Computed values

At the TASK on r²SCAN geometries level, 3C-SiC (F-43m) containing 1.5×10²¹ cm⁻³ of substitutional Pb_C (3.12% of the C sublattice) (neutral dopants in a periodic supercell, undoped r2SCAN lattice parameters, without SOC) (remark: not checked against measurements; the valence band edge is ill-defined) shows a computed mean energy of the second-lowest impurity band in the gap (above the valence band edge) of 1.08 eV, a computed bottom of the second-lowest impurity band in the gap (above the valence band edge) of 0.93 eV, a computed top of the second-lowest impurity band in the gap (above the valence band edge) of 1.30 eV, a filling of the second-lowest impurity band in the gap of 100 %, a share on Pb of the second-lowest impurity band in the gap of 32 % and a share on Pb's neighbors of the second-lowest impurity band in the gap of 20 %.

At the finite-field PBEsol level, those unreacted O-H bonds that were held in place (3 per cell) around the step O-H* + Si(nPr)Cl3 → O-Si(nPr)Cl2* + HCl on (-111) facet of monoclinic HfO2 hydroxylated to 2.3 terminal and 2.3 bridging OH sites per nm² (in-plane cell area of 1.3 nm²) (remark: not checked against measurements; each bond is taken as a local mode) shows a summed infrared intensity of their stretches (before the step, field normal to the surface) of 62 km/mol.

At the PBEsol ΔSCF on r²SCAN+rVV10 geometries level, a surface O atom (bonded to Si, and to Hf of the adsorbate; 0.3 Å below the adsorbate-free surface's top heavy atom) beside the adsorbed product of the step O-HfCl3* + Me2NNH2 → O-HfCl2(NHNMe2)* + HCl (earlier: HfCl4 binds at O-H and loses Cl as HCl) on α-cristobalite SiO2(101) with 4.9 single silanols per nm² (coverage 0.61 per nm²) (remark: its lab check passed, but had no case like this; the product may have lower forms) shows a core-level O 1s binding energy (from the vacuum level of the adsorbate-free surface, calibrated to one measured line) of 536.90 eV and a core-level O 1s binding-energy shift (relative to the substrate's own line) of -1.04 eV.

According to r²SCAN + T-matrix and Boltzmann transport, a nickel-on-gallium substitution in zincblende gallium arsenide (neutral charge state, spin moment 3 μ_B, defect density 1×10²⁰ cm⁻³) (remark: this method missed its lab check; leaves out scattering by the defect's spin or reorientation) has a mean phonon-defect scattering rate from the mass change alone (0.5 THz) of 0.00028 ns⁻¹, a mean phonon-defect scattering rate from the mass change alone (1 THz) of 0.0053 ns⁻¹, a mean phonon-defect scattering rate from the mass change alone (1.5 THz) of 0.041 ns⁻¹, a mean phonon-defect scattering rate from the mass change alone (2 THz) of 0.31 ns⁻¹, a mean phonon-defect scattering rate from the mass change alone (3 THz) of 1.3 ns⁻¹ and a mean phonon-defect scattering rate from the mass change alone (4 THz) of 0.20 ns⁻¹.

At the r²SCAN+rVV10 level, 4H-SiC(0001), with one H on each top Si atom, after adsorbing 3.1 HCl per nm² (0.98 nm² cell) (remark: a rebuilt layer, which a real surface needn't reach; on the hexagonally stacked one of this polytype's two terraces; this method missed its lab check on level shifts) shows a highest occupied level of the slab's upper half (relative to vacuum) of -6.15 eV and a lowest unoccupied level of the slab's upper half (relative to vacuum) of -3.46 eV.

According to r²SCAN+rVV10, the band of the antisymmetric C-H stretch of CH3 bonded to Si (6 modes per cell) at the reacting site after the step SiMe3(NMe2) → SiMe3* + NMe2* on bare Cu(110) (1.1 nm² cell) (remark: the product may have lower forms) has a mean length of the stretching bonds of 1.095 Å and a Cartesian force constant between the bond's two atoms (along the bond) of 29.7 eV/Å².

At the HSE06 ΔSCF on r²SCAN geometries level, a Ga atom (neighbours O at 1.87, 1.88, 1.96 and 1.98 Å; H at 1.79 Å; nearest metal Zn at 3.01 Å; 1.79 Å from the defect) at an O vacancy holding one H (charge +1; as H on metal; the missing O was bonded to 1 In, 1 Ga and 1 Zn; nearest metals Ga at 1.8 Å, Zn at 2.0 Å, In at 2.2 Å, In at 3.3 Å and In at 3.7 Å) in amorphous 10:1:1 indium-gallium-zinc oxide (remark: not checked against measurements; a learned potential made the glass; the structure isn't a minimum in HSE06; without the cell's charged background, about 0.2 eV higher per unit of positive charge) shows a core-level Ga 2p binding-energy shift (relative to its element's mean in the defect-free film) of -0.04 eV.

According to r²SCAN, a Si dangling bond (backed by two O and one Si) with Sb in place of the Si near the interface of SiO2 on Si0.75Ge0.25(110) strained to Si (1.4 Å deep in a-SiO2, measured from interface 1) (remark: one site in one model; shallow levels aren't counted) has a stable charge across the gap of Si0.75Ge0.25 of 0.00 e.

At the r²SCAN+rVV10 level, the system of one P atom and a single unsupported 1H-MoS2 sheet without defects (where it comes down on the surface) (remark: within the noise) shows a harmonic wavenumber of the guest with the sheet held still (3rd highest mode) of 81 cm-1.

At the harmonic transition-state theory on rev-vdW-DF2 level, the decomposition of adsorbed TiI4 to adsorbed TiI3 and adsorbed I on aluminum-terminated Al3Ti(110) with 17.1 preadsorbed aluminum atoms per square nanometer (in-plane cell area 1.4 nm²) (remark: this method missed its lab check on clean surfaces' barriers; an adsorbed state may be short-lived; it may split as it lands; the saddle has no imaginary mode on a rigid slab; may be too fast, as any rise to the separated fragments isn't counted) shows a log10 of the forward rate constant in s⁻¹ (200 °C) of 12.0, a log10 of the forward rate constant in s⁻¹ (300 °C) of 12.1 and a log10 of the forward rate constant in s⁻¹ (400 °C) of 12.1.

At the optB88-vdW//rev-vdW-DF2 level, Ru(chd)(CO)3 adsorbed on Ru/Si-terminated CsCl-type RuSi(110) precovered with 12.9 Si per nm² (1.7 nm² cell, chd: 1,3-cyclohexadiene) (remark: the same calculation in rev-vdW-DF2 missed its lab check on clean surfaces; the clean surface was searched harder than the layer; it binds differently on the clean surface) shows a change in adsorption energy from the clean surface (positive if weaker) of 0.96 eV.

According to LDA, zinc blende ZnO doped with Zr on 2.08% of cation sites, charge-compensated by cation vacancies on 2.08% of cation sites (zero pressure, one Zn46ZrO48 SQS) (remark: not checked against measurements) has a lattice constant a of 4.501 Å.

At the RPBE//rev-vdW-DF2 level, the reaction Si2Cl6* → 2 SiCl3* on Si-terminated CoSi2(111) precovered with 16.1 Si per nm² (1.12 nm² cell) (remark: a lower path, on which other bonds change too, may exist; only an estimate, as no saddle converged; the reactant is unbound in this method, so this means little) shows an activation barrier from the adsorbed reactant of 1.83 eV.

According to r²SCAN+rVV10, initially bare Ir(100), after adsorbing 3.4 I per nm² (1.18 nm² cell) has a number of broken back bonds in the cell of 0.

According to BEEF-vdW + harmonic transition-state theory on rescaled rev-vdW-DF2 geometries and vibrations, outward S transport at the C49-TiSi2(021) surface terminated by Si (axes a < c < b, 1.2 S atoms/nm², from its most stable site 2.37 to 4.73 Å deep to that up to 2.37 Å deep) (remark: not checked against measurements; the real surface would probably be partly covered by its own adatoms; metastable, as a structure with a displaced host atom lies over 1 eV lower) has a log10 of the rate constant in s⁻¹ (200 °C) of 2.4, a log10 of the rate constant in s⁻¹ (300 °C) of 4.3 and a log10 of the rate constant in s⁻¹ (400 °C) of 5.6.

According to r²SCAN on HSE06 geometries, Ir on Ti's site in rutile TiO2 [P42/mnm] (charge +1, spin 1, about D2h symmetry, nucleus: O with 3 Ti at 1.94 to 1.97 Å, 4.08 Å from the atom with the most spin, mean of 8 alike) has a quadrupole coupling eQVzz/h of ¹⁷O of 1.34 MHz and a net spin on the atom (in its Voronoi cell) of 0.005 electrons.

At the binary-encounter-Bethe (BEB) theory on G0W0 levels//ωB97X-D3(BJ) level, gaseous HfCp(NMe2) (name: (cyclopentadienyl)(dimethylamido)hafnium) (remark: not checked against measurements; spin-contaminated) shows a total electron-impact ionization cross section at 8 eV of 1.25 Å², a total electron-impact ionization cross section at 10 eV of 2.92 Å², a total electron-impact ionization cross section at 12 eV of 4.85 Å², a total electron-impact ionization cross section at 15 eV of 7.99 Å², a total electron-impact ionization cross section at 20 eV of 13.7 Å² and a total electron-impact ionization cross section at 30 eV of 21.4 Å².

At the PBEsol level, anatase TiO2:Sc,P (1 Sc and 1 P at Ti sites, 16-formula-unit cell) (stress-free P1 structure, lowest-energy arrangement identified, parent anatase axes, a ≤ b) (remark: not checked against measurements; includes local shifts around the defects) shows a mean polar displacement of Ti along a of 0.001 Å, a mean polar displacement of Ti along b of 0.005 Å and a mean polar displacement of Ti along c of 0.006 Å.

At the harmonic transition-state theory on r²SCAN+rVV10//rev-vdW-DF2 level, *MoO(OH)Cl2 → *MoO2Cl2 + *H on Mo5Si3(110) (Si-terminated) (remark: the same calculation in rev-vdW-DF2 missed its lab check on barriers) shows a log10 of the backward rate constant in s⁻¹ (300 °C, per site at unit coverages) of 2.9.

According to optB88-vdW//rev-vdW-DF2, *RhH(CO)4 → *Rh(CO)4 + *H over Rh(111) (remark: this method puts whole depositions too far uphill; a bond is so stretched that an adsorbate may be little more than its pieces; a ligand is bound by another atom than usual) has a reaction energy (each species adsorbed separately) of -0.85 eV.

At the HSE06 on r²SCAN geometries level, a Zn atom (bonded to 4 O; to 5 O without the defect; 2.44 Å from the defect) at an O vacancy (charge 0; the missing O was bonded to 2 In and 2 Zn; nearest metals In at 1.7 Å, Zn at 2.1 Å, Zn at 2.4 Å, In at 2.6 Å and Zn at 3.2 Å) in amorphous oxide of In and Zn in the atomic ratio 1:2 (remark: such values missed their lab check; a learned potential made the glass; it may ionize in a larger cell) shows a quadrupole coupling C_Q of ⁶⁷Zn of 23.9 MHz.

At the r²SCAN level, a Ga atom (bonded to 4 O; 3.42 Å from the defect) at an O vacancy (charge +2; the missing O was bonded to 1 Ga and 3 Zn; nearest metals Zn at 2.4 Å, Zn at 2.5 Å, Zn at 2.6 Å, Ga at 2.7 Å and In at 3.1 Å) in amorphous In-Ga-Zn oxide (In:Ga:Zn = 3:2:1) (remark: not checked against measurements; a learned potential made the glass; without the cell's charged background, about 0.2 eV higher per unit of positive charge; with the core hole its sign may differ) shows an initial-state Ga 1s binding-energy shift (relative to its element's mean in the defect-free film) of -0.16 eV and an initial-state Ga 1s binding-energy shift (relative to the same atom without the defect) of 0.12 eV.

At the CCSD(T)//ωB97X-D3(BJ) level, the gas-phase dissociative ionization e⁻ + HfCl4(NCMe) → HfCl3(NCMe) + Cl⁺ + 2 e⁻ (NCMe: acetonitrile) (remark: not checked against measurements) shows a thermochemical threshold energy at 0 K of 17.55 eV.

According to RPBE + harmonic transition-state theory on rescaled r²SCAN geometries and vibrations, He migration by the interstitial mechanism in Ni3Si [Pm-3m] (under 1 bar of He, as if the solution stayed dilute and no compound formed) (remark: not checked against measurements) has a log10 of the permeability in atoms/(m s) (100 °C) of -55.4, a log10 of the permeability in atoms/(m s) (400 °C) of -23.2 and a log10 of the permeability in atoms/(m s) (800 °C) of -8.2.